Simulation summary

Compound, Symmetry, Functional, Result
Ta2NbRh, P4/mmm, r2SCAN, "ħω_p 5.13 eV; vF,rms 4.48 ×10⁵ m/s; bulk resistivity × electron mean free path 9.35 ×10⁻¹⁶ Ω m²; smallest intraband plasma frequency 4.23 eV; largest intraband plasma frequency 5.53 eV; electrical resistivity times electron mean free path (ρ·λ) for transport along the best axis 8.12 ×10⁻¹⁶ Ω m²"
intermetallic AgGa2Sn2, #127, r2SCAN, "ħω_p 7.21 eV; vF,rms 10.4 ×10⁵ m/s; bulk resistivity × electron mean free path 10.6 ×10⁻¹⁶ Ω m²; smallest intraband plasma frequency 6.63 eV; largest intraband plasma frequency 8.25 eV; electrical resistivity times electron mean free path (ρ·λ) for transport along the best axis 8.54 ×10⁻¹⁶ Ω m²"
intermetallic TaV6Mo2, #12, r2SCAN, "ħω_p 5.05 eV; vF,rms 3.44 ×10⁵ m/s; bulk resistivity × electron mean free path 7.22 ×10⁻¹⁶ Ω m²; smallest intraband plasma frequency 4.06 eV; largest intraband plasma frequency 6.38 eV; electrical resistivity times electron mean free path (ρ·λ) for transport along the best axis 4.54 ×10⁻¹⁶ Ω m²"
intermetallic Ta5NbPt2, #115, r2SCAN, "ħω_p 2.93 eV; vF,rms 2.34 ×10⁵ m/s; bulk resistivity × electron mean free path 15.3 ×10⁻¹⁶ Ω m²; smallest intraband plasma frequency 2.87 eV; largest intraband plasma frequency 3.04 eV; electrical resistivity times electron mean free path (ρ·λ) for transport along the best axis 14.6 ×10⁻¹⁶ Ω m²"
DyCd, Pm-3m, r2SCAN, "ħω_p 4.18 eV; vF,rms 4.38 ×10⁵ m/s; bulk resistivity × electron mean free path 13.1 ×10⁻¹⁶ Ω m²"
V4SbSe8, #119, r2SCAN, "ħω_p 1.86 eV; vF,rms 3.59 ×10⁵ m/s; bulk resistivity × electron mean free path 61.4 ×10⁻¹⁶ Ω m²; smallest intraband plasma frequency 1.85 eV; largest intraband plasma frequency 1.87 eV; electrical resistivity times electron mean free path (ρ·λ) for transport along the best axis 56.9 ×10⁻¹⁶ Ω m²"
intermetallic SrMg9Pd3, #12, r2SCAN, "ħω_p 4.60 eV; vF,rms 6.31 ×10⁵ m/s; bulk resistivity × electron mean free path 16.2 ×10⁻¹⁶ Ω m²; smallest intraband plasma frequency 4.04 eV; largest intraband plasma frequency 5.14 eV; electrical resistivity times electron mean free path (ρ·λ) for transport along the best axis 13.9 ×10⁻¹⁶ Ω m²"
BaGa2Sn2, I4/mmm, r2SCAN, "ħω_p 5.50 eV; vF,rms 9.75 ×10⁵ m/s; bulk resistivity × electron mean free path 16.9 ×10⁻¹⁶ Ω m²; smallest intraband plasma frequency 2.54 eV; largest intraband plasma frequency 6.49 eV; electrical resistivity times electron mean free path (ρ·λ) for transport along the best axis 12.7 ×10⁻¹⁶ Ω m²"
intermetallic Ba3Pd3Au2, #63, r2SCAN, "ħω_p 2.29 eV; vF,rms 3.58 ×10⁵ m/s; bulk resistivity × electron mean free path 35.8 ×10⁻¹⁶ Ω m²; smallest intraband plasma frequency 1.77 eV; largest intraband plasma frequency 2.91 eV; electrical resistivity times electron mean free path (ρ·λ) for transport along the best axis 23.5 ×10⁻¹⁶ Ω m²"
intermetallic KBaHg6, #187, r2SCAN, "ħω_p 3.72 eV; vF,rms 5.59 ×10⁵ m/s; bulk resistivity × electron mean free path 21.1 ×10⁻¹⁶ Ω m²; smallest intraband plasma frequency 3.52 eV; largest intraband plasma frequency 4.10 eV; electrical resistivity times electron mean free path (ρ·λ) for transport along the best axis 18.1 ×10⁻¹⁶ Ω m²"
La4FeCl5, C2/m, r2SCAN+rVV10, "ħω_p 0.98 eV; vF,rms 2.69 ×10⁵ m/s; bulk resistivity × electron mean free path 143 ×10⁻¹⁶ Ω m²; smallest intraband plasma frequency 0.66 eV; largest intraband plasma frequency 1.13 eV; electrical resistivity times electron mean free path (ρ·λ) for transport along the best axis 112 ×10⁻¹⁶ Ω m²"
Sc5SiSe4, #87, r2SCAN, "ħω_p 4.00 eV; vF,rms 5.04 ×10⁵ m/s; bulk resistivity × electron mean free path 16.4 ×10⁻¹⁶ Ω m²; smallest intraband plasma frequency 3.62 eV; largest intraband plasma frequency 4.67 eV; electrical resistivity times electron mean free path (ρ·λ) for transport along the best axis 13.2 ×10⁻¹⁶ Ω m²"